Computed values

## orthorhombic Ir1 Si2 Ti1 (010) surface in Pmc2<sub>1</sub>, 9.3 Å film
DFT-PBEsol results
surface energy σ: 1.84 J/m2

## tetragonal Co1 Ni1 Pt1 (110) surface in I4mm, 5.6 Å film
DFT-PBEsol results
theoretical band gap: 0.00 eV

## rock-salt barium monosulfide, arsenic-for-sulfur substitution (As<sub>S</sub>), 1 in 16
DFT-PBEsol results
remark: doubtful
net spin magnetic moment per cell: 1 μB

## B27 titanium monosilicide, scandium-for-titanium substitution (Sc<sub>Ti</sub>), 25% Sc
DFT-PBE results
D(E) averaged from about 0.4 eV below to about 0.4 eV above E<sub>F</sub>: 0.506 states/eV per atom

## CuPt-ordered InSb<sub>0.5</sub>As<sub>0.5</sub> (11-20) surface in R3m, 6.7 Å film
DFT-PBEsol results
average nearest-neighbor distance ⟨d<sub>NN</sub>⟩: 2.682 Å
separation of the film's two opposite outermost atomic planes: 5.196 Å
shortest nearest-neighbor distance: 2.615 Å

## α-titanium(II) oxide (100) surface in C2/m, 12.3 Å film
DFT (r2SCAN) results
remark: doubtful: it includes the strain energy of another functional's geometry
surface energy σ: 2.47 J/m2

## HfGeSi2N4O2 in P1
MACE-MPA-0 (machine-learned potential) results
bulk modulus K: 86 GPa

## trigonal ordered In<sub>0.5</sub>Ga<sub>0.5</sub>N in P3m1, neutral vacant indium site (Va<sub>In</sub>) (site 2 of 3), 36-atom cell
PBE0 results
net spin magnetic moment per cell: 3 μB
highest spin magnetic moment among all atomic sites: 0.553 μB

## monoclinic ordered Si<sub>0.75</sub>Ge<sub>0.25</sub>O<sub>2</sub> in C2
DFT (r2SCAN) results
volume per atom: 14.3 Å³ per atom

## monoclinic ordered InP<sub>0.2</sub>As<sub>0.8</sub> in Cm, neutral vacant indium site (Va<sub>In</sub>) (site 1 of 5), 30-atom cell
DFT (LDA) results
net spin magnetic moment per cell: 1 μB
highest spin magnetic moment among all atomic sites: 0.207 μB

## tetragonal Fe1 Ni1 Si2 Y1 (100) surface in I-4m2, 3.8 Å film
RPBE results
remark: doubtful
E<sub>vac</sub> − E<sub>F</sub>: 3.80 eV

## FeB4 in Pnnm, (010) surface, 7.9 Å film
DFT (LDA) results
remark: doubtful
E<sub>vac</sub> − E<sub>F</sub>: 6.00 eV